DFT results

Q: What does DFT-r2SCAN give for YMgPS (space group P3m1)?
A: The average volume per atom is 23.4 Å^3/atom.

Q: What does DFT-r2SCAN give for SrLa2Sn (space group P4/mmm)?
A: The net magnetization is 0.34 μ_B/atom.